Crystal; Symmetry; System; Method; Remark; Result
3C-silicon carbide; F-43m; Si-site Mg, charge -2, no free-carrier scattering; r2SCAN + T-matrix and Boltzmann transport; "this method missed its lab check on dopants that give free carriers; the defect's scattering is probably a little low; may not be converged in the phonon mesh"; "concentration of defects at which the phonon thermal conductivity at 300 K falls by 10% 1.3e+19 per cm³; concentration of defects at which the phonon thermal conductivity at 300 K falls by 50% 3.5e+20 per cm³"
cubic gallium arsenide; -; As-site F, charge +2, F relaxed off the site, no free-carrier scattering; HSE06 (partly with r2SCAN force constants) + T-matrix and Boltzmann transport; "the same calculation in r2SCAN missed its lab check on dopants that give free carriers; the defect's scattering is probably a little low"; "concentration of defects at which the phonon thermal conductivity at 300 K falls by 10% 4.4e+18 per cm³; concentration of defects at which the phonon thermal conductivity at 300 K falls by 50% 6e+19 per cm³"
diamond (carbon); -; substitutional Ga, charge -1, no free-carrier scattering; PBEsol (partly with r2SCAN force constants) + T-matrix and Boltzmann transport; the same calculation in r2SCAN missed its lab check on dopants that give free carriers; "concentration of defects at which the phonon thermal conductivity at 300 K falls by 10% 1.4e+18 per cm³; concentration of defects at which the phonon thermal conductivity at 300 K falls by 50% 2.3e+19 per cm³"
rhombohedral indium gallium zinc oxide; R3m; Ga-site P, ordered model, charge +2, no free-carrier scattering, averaged over directions; PBEsol (partly with r2SCAN force constants) + T-matrix and Boltzmann transport; "the same calculation in r2SCAN missed its lab check on dopants that give free carriers; the defect's scattering is probably a little low; the real, disordered material conducts heat much less well"; concentration of defects at which the phonon thermal conductivity at 300 K falls by 10% 6.8e+19 per cm³